Simulation summary

r2SCAN+rVV10 predicts that a Cl atom (bonded to Al of the surface) of the adsorbed product of the step TiCl4 → TiCl3* + Cl* on clean Al(111) surface (surface concentration Γ = 0.91 nm⁻²) (remark: the product may have lower forms) has a bond length Cl-Al (to the surface) of 2.19 Å and a height above the adsorbate-free surface's top heavy atom of 2.5 Å.
one-shot HSE06 on r2SCAN+rVV10 orbitals and geometries gives an M-phase (P21/c) Hf0.5Zr0.5O2 (-111) film with 6 layers of metal ions and vacuum on both sides (Hf and Zr in alternate planes, with 2 H2O taken up on each face, doped with 1 Sr for Hf and 1 O vacancy per 44 Å² cell, dopants in the second cation layer at the face with the higher vacuum level before doping) (remark: the same calculation in r2SCAN+rVV10 missed its lab check) a segregation energy from the film's middle (negative if favorable) of -0.173 eV per Sr.